First-principles data

## Ba3Tm2O5Cl2 [I4/mmm]
r2SCAN results
number of electrons in occupied 3p states per Cl atom: 5.7
occupied Cl 3p band centre relative to the VBM: -2.76 eV

## orthorhombic TlSr2Cu2AmO7 [Pmm2]
r²SCAN+U results
number of electrons in occupied 6d states per Am atom: 1.2
occupied Am 6d band centre relative to the VBM: -4.71 eV
number of electrons in occupied 5f states per Am atom: 6.2
occupied Am 5f band centre relative to the VBM: -0.75 eV
number of electrons in occupied 2p states per O atom: 5.1
occupied O 2p band centre relative to the VBM: -3.59 eV

## Ba4CuIr2O9 [P1]
r²SCAN+U results
number of electrons in occupied 5p states per Ba atom: 5.9
occupied Ba 5p band centre relative to the VBM: -12.07 eV
number of electrons in occupied 3d states per Cu atom: 9.3
occupied Cu 3d band centre relative to the VBM: -4.40 eV
number of electrons in occupied 5d states per Ir atom: 6.7
occupied Ir 5d band centre relative to the VBM: -3.77 eV

## La2Rh4SnGe3 [P-4m2]
r2SCAN results
number of electrons in occupied 4p states per Ge atom: 2.7
occupied Ge 4p band centre relative to E_F: -3.40 eV

## rhombohedral C12H12CrO6 [R3]
r²SCAN+rVV10 results
number of electrons in occupied 2p states per O atom: 4.6
occupied O 2p band centre relative to the VBM: -5.26 eV

## monoclinic KBiCuBr5 [C2/c]
r²SCAN+rVV10 results
number of electrons in occupied 3p states per K atom: 6.0
occupied K 3p band centre relative to the VBM: -13.57 eV
number of electrons in occupied 6s states per Bi atom: 2.0
occupied Bi 6s band centre relative to the VBM: -10.79 eV
number of electrons in occupied 6p states per Bi atom: 2.0
number of electrons in occupied 3d states per Cu atom: 9.8

## TcClF3 [Cmmm]
r²SCAN+rVV10 results
number of electrons in occupied 4d states per Tc atom: 4.8
occupied Tc 4d band centre relative to the VBM: -3.68 eV
number of electrons in occupied 3p states per Cl atom: 5.0
occupied Cl 3p band centre relative to the VBM: -3.96 eV
number of electrons in occupied 2p states per F atom: 5.5
occupied F 2p band centre relative to the VBM: -4.09 eV

## monoclinic C2H5Cu2N5O5S [P21/c]
r²SCAN+rVV10 results
number of electrons in occupied 2p states per N atom: 3.9
occupied N 2p band centre relative to the VBM: -5.71 eV
number of electrons in occupied 1s states per H atom: 0.4
occupied H 1s band centre relative to the VBM: -7.86 eV
number of electrons in occupied 3p states per S atom: 1.2
occupied S 3p band centre relative to the VBM: -6.76 eV

## AgZn6In [Pmm2]
r2SCAN results
number of electrons in occupied 4d states per Ag atom: 9.8
occupied Ag 4d band centre relative to E_F: -5.60 eV
number of electrons in occupied 3d states per Zn atom: 10
occupied Zn 3d band centre relative to E_F: -8.02 eV
number of electrons in occupied 5s states per In atom: 1.6
occupied In 5s band centre relative to E_F: -6.55 eV

## orthorhombic HfNb2Ga [Cmcm]
r2SCAN results
number of electrons in occupied 5d states per Hf atom: 2.9
occupied Hf 5d band centre relative to E_F: -1.75 eV
number of electrons in occupied 4d states per Nb atom: 4.2
occupied Nb 4d band centre relative to E_F: -1.81 eV
number of electrons in occupied 4s states per Ga atom: 1.1
occupied Ga 4s band centre relative to E_F: -6.78 eV

## cubic Co21B6Sb2 [Fm-3m]
r2SCAN results
number of electrons in occupied 3d states per Co atom: 7.8
occupied Co 3d band centre relative to E_F: -2.46 eV
number of electrons in occupied 2p states per B atom: 2.9
occupied B 2p band centre relative to E_F: -4.56 eV
number of electrons in occupied 5s states per Sb atom: 1.5
occupied Sb 5s band centre relative to E_F: -11.04 eV

## tetragonal Sr2Cu3AuSn4 [P-4m2]
r2SCAN results
number of electrons in occupied 3d states per Cu atom: 9.8
occupied Cu 3d band centre relative to E_F: -3.16 eV
number of electrons in occupied 5d states per Au atom: 9.7
occupied Au 5d band centre relative to E_F: -5.05 eV
number of electrons in occupied 5s states per Sn atom: 1.6
occupied Sn 5s band centre relative to E_F: -7.40 eV

## Ca2Mn(BO3)2 [P-1]
r²SCAN+U results
number of electrons in occupied 3d states per Mn atom: 5.2
occupied Mn 3d band centre relative to the VBM: -2.26 eV
number of electrons in occupied 2p states per B atom: 1.1
occupied B 2p band centre relative to the VBM: -5.77 eV
number of electrons in occupied 2p states per O atom: 5.1
occupied O 2p band centre relative to the VBM: -4.03 eV

## tetragonal La2Ir3AuSb4 [P-4m2]
r2SCAN results
number of electrons in occupied 5d states per Au atom: 9.6
occupied Au 5d band centre relative to E_F: -5.36 eV
number of electrons in occupied 5s states per Sb atom: 1.5
occupied Sb 5s band centre relative to E_F: -10.37 eV
number of electrons in occupied 5p states per Sb atom: 3.3
occupied Sb 5p band centre relative to E_F: -4.17 eV

## hexagonal Ba4Zn3F14 [P-62m]
r2SCAN results
number of electrons in occupied 5p states per Ba atom: 5.9
occupied Ba 5p band centre relative to the VBM: -8.92 eV
number of electrons in occupied 3d states per Zn atom: 10
occupied Zn 3d band centre relative to the VBM: -2.79 eV
number of electrons in occupied 2p states per F atom: 5.8
occupied F 2p band centre relative to the VBM: -1.86 eV

## tetragonal MnFeGa [I4mm]
r2SCAN results
number of electrons in occupied 4p states per Ga atom: 2.7
occupied Ga 4p band centre relative to E_F: -3.82 eV

## monoclinic Tl3AsBr6 [P21/c]
r²SCAN+rVV10 results
number of electrons in occupied 6s states per Tl atom: 1.9
occupied Tl 6s band centre relative to the VBM: -4.02 eV
number of electrons in occupied 6p states per Tl atom: 0.8
number of electrons in occupied 4s states per As atom: 2.0
occupied As 4s band centre relative to the VBM: -10.05 eV
number of electrons in occupied 4p states per As atom: 2.4

## triclinic TlSn2VBr8 [P-1]
r²SCAN+U+rVV10 results
number of electrons in occupied 6s states per Tl atom: 2.0
occupied Tl 6s band centre relative to the VBM: -3.88 eV
number of electrons in occupied 6p states per Tl atom: 0.8
number of electrons in occupied 5s states per Sn atom: 1.9
occupied Sn 5s band centre relative to the VBM: -4.93 eV
number of electrons in occupied 5p states per Sn atom: 1.5

## Sr3GaAlSn2 [Imm2]
r2SCAN results
number of electrons in occupied 4s states per Ga atom: 1.2
occupied Ga 4s band centre relative to E_F: -6.80 eV
number of electrons in occupied 4p states per Ga atom: 2.7
occupied Ga 4p band centre relative to E_F: -2.50 eV
number of electrons in occupied 3p states per Al atom: 2.5
occupied Al 3p band centre relative to E_F: -2.68 eV

## TiSnTe2 [R-3m]
r²SCAN+rVV10 results
number of electrons in occupied 5s states per Te atom: 1.8
occupied Te 5s band centre relative to E_F: -11.70 eV
number of electrons in occupied 5p states per Te atom: 4.4
occupied Te 5p band centre relative to E_F: -3.30 eV

## Sc3Mg2Cu3 [Immm]
r2SCAN results
number of electrons in occupied 3d states per Sc atom: 2.0
occupied Sc 3d band centre relative to E_F: -1.78 eV
number of electrons in occupied 3d states per Cu atom: 9.7
occupied Cu 3d band centre relative to E_F: -3.34 eV

## orthorhombic Sc5HfIr6 [Immm]
r2SCAN results
number of electrons in occupied 3d states per Sc atom: 1.8
occupied Sc 3d band centre relative to E_F: -3.26 eV
number of electrons in occupied 5d states per Hf atom: 3.0
occupied Hf 5d band centre relative to E_F: -3.79 eV
number of electrons in occupied 5d states per Ir atom: 8.1
occupied Ir 5d band centre relative to E_F: -3.37 eV

## rhombohedral SrNiPd2Ga4 [R-3m]
r2SCAN results
number of electrons in occupied 4p states per Ga atom: 2.3
occupied Ga 4p band centre relative to E_F: -3.42 eV

## Rb2PbF6 [P-3m1]
r2SCAN results
number of electrons in occupied 4p states per Rb atom: 6.0
occupied Rb 4p band centre relative to the VBM: -6.22 eV
number of electrons in occupied 6s states per Pb atom: 0.8
occupied Pb 6s band centre relative to the VBM: -5.33 eV
number of electrons in occupied 6p states per Pb atom: 0.7
occupied Pb 6p band centre relative to the VBM: -2.19 eV

## trigonal Cs3Ag2PuCl9 [P-3m1]
r²SCAN+U results
number of electrons in occupied 5p states per Cs atom: 6.0
occupied Cs 5p band centre relative to E_F: -7.51 eV
number of electrons in occupied 4d states per Ag atom: 9.8
occupied Ag 4d band centre relative to E_F: -2.52 eV
number of electrons in occupied 6d states per Pu atom: 2.1
number of electrons in occupied 5f states per Pu atom: 5.0

## tetragonal Y4ScRh5 [P4/mmm]
r2SCAN results
number of electrons in occupied 4d states per Y atom: 2.0
occupied Y 4d band centre relative to E_F: -2.59 eV
number of electrons in occupied 3d states per Sc atom: 1.7
occupied Sc 3d band centre relative to E_F: -2.54 eV
number of electrons in occupied 4d states per Rh atom: 8.4
occupied Rh 4d band centre relative to E_F: -2.55 eV

## Tc3Ir [P63/mmc]
r2SCAN results
number of electrons in occupied 4d states per Tc atom: 6.0
occupied Tc 4d band centre relative to E_F: -2.84 eV
number of electrons in occupied 5d states per Ir atom: 7.8
occupied Ir 5d band centre relative to E_F: -3.48 eV

## hexagonal ErZnGa [P63/mmc]
r2SCAN results
number of electrons in occupied 4p states per Ga atom: 3.0
occupied Ga 4p band centre relative to E_F: -2.31 eV

## tetragonal Sc4MgRu3 [P4/mmm]
r2SCAN results
number of electrons in occupied 3d states per Sc atom: 1.8
occupied Sc 3d band centre relative to E_F: -1.78 eV
number of electrons in occupied 4d states per Ru atom: 7.6
occupied Ru 4d band centre relative to E_F: -1.85 eV

## orthorhombic HfCuGaAl [Pmmm]
r2SCAN results
number of electrons in occupied 5d states per Hf atom: 3.5
occupied Hf 5d band centre relative to E_F: -2.43 eV
number of electrons in occupied 3d states per Cu atom: 9.7
occupied Cu 3d band centre relative to E_F: -3.21 eV
number of electrons in occupied 4s states per Ga atom: 1.0
occupied Ga 4s band centre relative to E_F: -6.95 eV

## monoclinic Rb2TaBr4F2 [C2/m]
r²SCAN+rVV10 results
number of electrons in occupied 2p states per F atom: 5.5
occupied F 2p band centre relative to the VBM: -6.53 eV

## orthorhombic Sc4CS [Imma]
r2SCAN results
number of electrons in occupied 3d states per Sc atom: 1.8
occupied Sc 3d band centre relative to E_F: -1.86 eV
number of electrons in occupied 2p states per C atom: 3.5
occupied C 2p band centre relative to E_F: -2.54 eV
number of electrons in occupied 3p states per S atom: 4.7
occupied S 3p band centre relative to E_F: -5.37 eV